First-principles data

amorphous InGaZnO4 of low density (5.24 g/cm³), O atom (bonded to 2 Ga and 1 Zn; 2.85 Å from the defect) at an O vacancy holding one H (charge -1; as H on metal; the missing O was bonded to 2 Ga and 1 Zn; nearest metals Ga at 2.0 Å, Ga at 2.2 Å, In at 2.6 Å, Zn at 2.6 Å and Ga at 3.3 Å)
functional: DFT (r2SCAN)
remark: such values missed their lab check; a learned potential made the glass; it may ionize in a larger cell; metals trap two of the electrons, and in HSE06 such forms are almost never as stable as charge +1
NQCC C_Q for ¹⁷O: -4.79 MHz
EFG asymmetry parameter η: 0.76